crystal	symmetry	case	functional	remark	result
RhSi	Pnma	interstitial W	DFT (r2SCAN)	not checked against measurements; it pushes an atom of Rh off its site	solution energy (against bulk W) 4.75 eV
Mo3Al	Pm-3n	K on Al's site, rich limits set by the pure elements or spontaneous vacancies, ignoring other compounds	optB86b-vdW on r2SCAN geometries	not checked against measurements	solution energy (Mo-rich, K from bulk K) 7.11 eV; solution energy (Al-rich, K from bulk K) 8.02 eV